Formula; Space group; Functional; Result
PbBa2TeO6; C2/m; HSE06 hybrid DFT; static dielectric constant κ 27.4
Tb2Fe3Al; R-3m; r2SCAN meta-GGA; B0 85 GPa
CrNb4Si3; I4/mcm; r²SCAN, quasi-harmonic to first order; "average linear CTE at 300 K (r2SCAN) 6.9 ppm/°C; r²SCAN mean coefficient of linear thermal expansion (CLTE) between 300 and 1000 K 7.6 ppm/°C; r2SCAN Grüneisen parameter γ at 300 K 1.56; isochoric temperature derivative of pressure at 300 K from r2SCAN 3.77 MPa/K"
CuNaTe; P4/nmm; HSE06+D3; "computed smallest direct gap 1.97 eV; mass per unit volume 5.68 g/cm^3; E_hull (compound itself excluded from the hull) -47 meV/atom"
SnGe4Te4Se; R3m; r²SCAN+rVV10; "mass per unit volume 6.09 g/cm^3; E_hull (compound itself excluded from the hull) 33 meV/atom; cohesive energy per atom 3.36 eV atom⁻¹"
Ti2GeO6; P-31m; HSE06 hybrid DFT; computed smallest direct gap 3.55 eV
Ruddlesden-Popper ZrBa2O4; I4/mmm; r²SCAN+rVV10; formation enthalpy -3.45 eV atom⁻¹
InCdPS; R3m; Boltzmann equation in r²SCAN; "r2SCAN BTE coherent share of κ_lat at 300 K 0.37 %; max-to-min anisotropy ratio of the phonon thermal conductivity at 300 K from r²SCAN BTE calculations 1.08; lowest principal lattice thermal conductivity at 300 K from the phonon Boltzmann equation with r2SCAN force constants 17.53 W/(m·K); mean relative phonon linewidth at 300 K (BTE, r2SCAN) 0.62 %; avg. lattice thermal conductivity (LTC) at 300 K with the r2SCAN meta-GGA 18.42 W/(m·K)"
α-Bi2O3; P2_1/c; Boltzmann equation in the hybrid HSE06; "wave-like tunneling fraction of κL at 300 K from the Boltzmann transport equation with HSE06 19.45 %; average phonon linewidth as a percentage of frequency at 300 K from a BTE calculation at the HSE06 level 3.92 %; mean phonon thermal conductivity at 300 K from Boltzmann transport with the HSE06 hybrid functional 1.77 W/(m·K); isotropically averaged κph for 20 nm grains at 300 K at the HSE06 level 1.15 W/(m·K)"
Cu3PSe2S2; C2; r2SCAN meta-GGA; formation enthalpy -0.28 eV atom⁻¹
Cs2SiSe3; C2/m; r²SCAN+rVV10; computed bandgap 2.58 eV
RaCaCu2O4; P4/mmm; r²SCAN+U; net magnetic moment μ 0.00 μB per atom
PtTl2F6; P-3m1; r2SCAN meta-GGA; B0 33 GPa
SnPtSc2; Fm-3m; r2SCAN meta-GGA; computed bandgap 0.00 eV
Ag3GeTe4(103) slab; I-42m; r²SCAN+rVV10; specific surface energy 0.45 J/m²
GaCuSeS; I2_12_12_1; AMSET without the carriers' screening of phonons (r²SCAN's bands fitted to HSE06's, with spin-orbit coupling); "μe (AMSET, 300 K) 710 cm2/V·s; AMSET power factor at 300 K and optimal electron doping 4.9 μW/(cm K²); thermoelectric power from AMSET for 10¹⁹ electrons/cm³ at 300 K -104 μV K⁻¹; maximum n-type thermoelectric figure of merit at 300 K for an assumed κL 0.13; AMSET-calculated n-type mobility at 300 K along the axis with the second-highest mobility 707 cm2/V·s; Fröhlich scattering rate for electrons in the pristine material at 300 K 14.1 per ps"
Co2La2Br; P-6m2; r2SCAN meta-GGA; "spectral width of the hyperbolic region 0.00 eV; CIE 1976 a,b chroma 6; CIE 1976 lightness (L*) 74; CIE a* -3; CIELAB yellow-blue coordinate b* 5; smallest principal plasma frequency ħω_p 0.95 eV"
Mg4TeSe2S; P-4m2; r²SCANh; static dielectric constant κ 6.8
SnNi2Tm2; P4/mbm; r2SCAN meta-GGA; formation enthalpy -0.62 eV atom⁻¹
Nb4Ba5O15; P-3m1; r²SCANh; net magnetic moment μ 0.00 μB per atom
Nb3N2; R-3c; r2SCAN meta-GGA; "elastic shear modulus 130 GPa; Young modulus 339 GPa"
GaVMn2; Fm-3m; r2SCAN meta-GGA; B0 103 GPa
ZnPd7Sr2P3; I-4m2; r2SCAN meta-GGA; "electron–phonon coupling constant times mean square phonon energy (r2SCAN, including any spin–orbit correction) 124 meV²; logarithmic average phonon frequency ω_log 13.2 meV"
BiSbTe3; R-3m; rev-vdW-DF2; net magnetic moment μ 0.00 μB per atom
NbIBr3(031) slab; Immm; r²SCAN+rVV10; specific surface energy 0.14 J/m²
Zn5Ni6Y3; Immm; r2SCAN meta-GGA; "mass per unit volume 7.24 g/cm^3; E_hull (compound itself excluded from the hull) 29 meV/atom; cohesive energy per atom 3.79 eV atom⁻¹; DOS at EF 0.62 per eV per atom"
Hf2Ti2N3; C2/m; the Boltzmann equation for a metal (r²SCAN, scaled by Ziman's formula, with PBEsol's spin-orbit correction); phonon-limited resistivity at 77 K from the Ziman formula (r2SCAN, including any spin-orbit correction) 3.34 μΩ cm
GaSiO3; P-31m; HSE06 hybrid DFT; V/N 11.4 Å³ per atom
Cu3Li2; I4/mmm; r2SCAN meta-GGA; formation enthalpy 0.03 eV atom⁻¹
AlGaInSb3; Imm2; r²SCAN+rVV10; "mass per unit volume 5.21 g/cm^3; E_hull (compound itself excluded from the hull) 13 meV/atom; cohesive energy per atom 3.17 eV atom⁻¹"
Re2C; P63/mmc; rev-vdW-DF2; formation enthalpy -0.09 eV atom⁻¹
Al12CaO19; P6_3mc; r2SCAN meta-GGA; "Λ at κ_cum/κL = 0.5 (r2SCAN phonon BTE, 300 K) 3.1 nm; proportion of heat-carrying phonon scattering due to four-phonon interactions in an r2SCAN BTE calculation at 300 K 10.5 %"